First-principles data

formula	symmetry	case	functional	remark	result
MgZnSe2	P-4m2, #115	Zn-site Co, an ordered alloy	r2SCAN+rVV10 with HSE06 band edges	this method missed its lab check on levels	no-phonon line energy for hole trapping by the defect in charge state -1 2.67 eV; Franck–Condon relaxation energy on hole trapping by the -1 charge state 0.24 eV; ⟨ħω⟩ (h⁺ capture, initial q = -1) 30 meV; lower bound on the HR factor for hole capture at charge -1 8.2; crossing-point barrier for nonradiative multiphonon hole capture by the center in charge state -1 6.03 eV; 300 K emission peak width (FWHM) for capture of a VBM hole by the -1 charge state 0.28 eV
rhombohedral BaTiO3	-	interstitial Li	HSE	a lower state may be missing; not converged with the cell's size; this method missed its lab check on levels	no-phonon line energy for hole trapping by the defect in charge state 0 3.68 eV; Franck–Condon relaxation energy on hole trapping by the 0 charge state 0.94 eV; ⟨ħω⟩ (h⁺ capture, initial q = 0) 79 meV; lower bound on the HR factor for hole capture at charge 0 11.8; crossing-point barrier for nonradiative multiphonon hole capture by the center in charge state 0 2.01 eV; peak photon energy emitted if hole capture by the 0 charge state is radiative 2.75 eV
cubic GaP	-	P-site I	r2SCAN with HSE06 band edges	a charge may not be stable	no-phonon line energy for hole trapping by the defect in charge state +1 1.68 eV; Franck–Condon relaxation energy on hole trapping by the +1 charge state 0.39 eV; ⟨ħω⟩ (h⁺ capture, initial q = +1) 21 meV; lower bound on the HR factor for hole capture at charge +1 18.7; crossing-point barrier for nonradiative multiphonon hole capture by the center in charge state +1 1.08 eV; 300 K emission peak width (FWHM) for capture of a VBM hole by the +1 charge state 0.34 eV
InAlP2	P-4m2, #115	interstitial Ta	r2SCAN with HSE06 band edges	a lower state may be missing	ZPL position for electron capture by a center of charge +2 1.15 eV; lattice relaxation energy for electron capture by the +2 charge state 0.14 eV; mean phonon energy Eph for capture of an electron by the +2 charge state 37 meV; lower bound on the HR factor for electron capture at charge +2 3.8; classical barrier for electron capture by multiphonon emission at a center of charge +2 1.86 eV; photoluminescence linewidth at room temperature for recombination of a conduction-band electron with the defect in charge state +2 0.21 eV